DFT results

| Compound | Space group | Theory | Remark | Formation energy per atom [eV atom⁻¹] | lab value |
|---|---|---|---|---|---|
| beryllium cadmium telluride (BeCd₃Te₄) | I4̄2m, no. 121 | WC | doubtful: it includes the strain energy of another functional's geometry | -0.35 | - |
| BaMg3La2 | P4/mmm | BLYP | - | -0.12 | - |
| ordered Sc₀.₅In₀.₁₂₅Al₀.₃₇₅N | R3m, no. 160 | HSE06 | - | -1.42 | - |
| CoTeI | P21/m | rev-vdW-DF2 | - | -0.30 | - |
| strontium molybdenum tungsten sulfide (SrMoW₅S₈) | P1, no. 1 | r²SCAN | - | -0.87 | - |
| ordered In₀.₇₅Ga₀.₂₅P₀.₅Sb₀.₅ | Amm2, no. 38 | r²SCAN | - | -0.24 | - |
| Y₄Ni₃RuGa intermetallic | Cm, no. 8 | PBEsol | - | -0.48 | - |
| LaNiBi intermetallic | F4̄3m, no. 216 | rMS-RPBEl | doubtful: it includes the strain energy of another functional's geometry | -0.72 | - |
| ordered Sr₀.₅Ca₀.₅MgAg₂ | Pmm2, no. 25 | r²SCAN | - | -0.22 | - |
| Nb2TaMo3W3 | Cm | HSE06 | doubtful: it includes the strain energy of another functional's geometry | -0.09 | - |
| eta-Mn3N2 | I4/mmm | HSE06 | not the ground state; doubtful: it includes the strain energy of another functional's geometry | -0.14 | formation enthalpy = -191.6 kJ/mol (η, 298 K) |
| Mo3PtSe2S2Te4 | Cm | PBEsol | - | -0.45 | - |
| Ga₃BNP₃ | Cm, no. 8 | vdW-DF2 | - | -0.23 | - |
| ordered W₀.₅Mo₀.₅STe | P2/m, no. 10 | r²SCAN+D3(BJ) | - | -0.54 | - |
| ZnMgSrSb₂O₈ | P3, no. 143 | PBEsol+D3 | doubtful: it includes the strain energy of another functional's geometry | -1.82 | - |
| Y₅RuCu₄ intermetallic | P4/mmm, no. 123 | BEEF-vdW | doubtful: it includes the strain energy of another functional's geometry | -0.30 | - |
| La6In2CN | Fm-3m | LAK | - | -0.79 | - |
| Mg₂Zr₅ScRu₄ intermetallic | I4/mmm, no. 139 | rMS-RPBEl | doubtful: it includes the strain energy of another functional's geometry | -0.40 | - |
| Mg4Sc6HfZr | I4/mmm | SOGGA | - | -0.03 | - |
| ZrCrB | P4/nmm | LDA | - | -0.49 | - |
| cesium rubidium manganese oxide (Cs₂RbMnO₄) | Imm2, no. 44 | PBEsol | - | -1.72 | - |
| palladium germanide (Pd₂Ge₃) | Pnma, no. 62 | optPBE-vdW | doubtful: it includes the strain energy of another functional's geometry | -0.26 | - |
| cesium lead indium chloride (CsPbInCl₆) | P312, no. 149 | r²SCAN | - | -1.59 | - |
| NaSrBi intermetallic | P6̄2m, no. 189 | HSE06 | - | -0.86 | - |
| IrSiTe | P2₁/c, no. 14 | HSE06 | doubtful: it includes the strain energy of another functional's geometry | -0.67 | - |
| TaNb5Mo6 | Immm | r²SCAN | - | -0.14 | - |
| yttrium manganese germanide (Y₃Mn₂Ge₇) | Cmmm, no. 65 | MACE-MPA-0 (machine-learned potential) | - | -0.51 | - |
| TaIr₂ intermetallic | Cmmm, no. 65 | SCAN+rVV10 | doubtful: it includes the strain energy of another functional's geometry | -0.75 | - |
| Sb₃AsP₁₂ | R3m, no. 160 | PET-OMat-S (machine-learned potential) | doubtful: it includes the strain energy of another functional's geometry | 0.16 | - |
| zirconium gallium selenide (Zr₃GaSe) | Cmcm, no. 63 | optPBE-vdW | - | -0.71 | - |
| PbZrO3 | Pbam | r²SCAN | - | -2.72 | - |
| SmAgPb intermetallic | P6₃mc, no. 186 | TM | doubtful: it includes the strain energy of another functional's geometry | -0.39 | - |